First-principles data

| Crystal | Space group | System | Functional | Remark | Result |
|---|---|---|---|---|---|
| Cr₃Mo₄ | I4/mmm | Sb(Cr) (8-fold site), 1/15 substitution | r2SCAN | - | density of states within about 0.4 eV of the Fermi level 0.701 states/eV per atom |
| VTaB₃ | Cmcm | (0 0 1)-oriented surface, 7.6 Å slab | HSE06 | - | density of states within about 0.2 eV of the Fermi level 0.192 states/eV per atom |
| InZn₂Au₂ | P4/mbm | (1 0 0)-oriented surface, 3.9 Å slab | HSE06 | - | density of states within about 0.2 eV of the Fermi level 0.286 states/eV per atom |
| WPtNi | I4mm | - | MACE-MPA-0 (machine-learned potential) | - | volume 14 Å³ per atom |
| NiGaF6 | R-3 | (10-10) surface, 5.6 Å film | HSE06 | - | net moment 0.2 μB per atom |
| AuInBi | R-3m | - | PBEsol | - | lowest optical phonon at the zone centre (negative if imaginary) 36.47 cm⁻¹ |
| PbSnNi₄Yb₂ | P4/mmm | - | rMS-RPBEl | doubtful: it includes the strain energy of another functional's geometry | energy of formation -0.1 eV per atom |
| RuPtZnAl | F-43m | (110) surface, 12.7 Å film | PBEsol | - | work function 4.9 eV |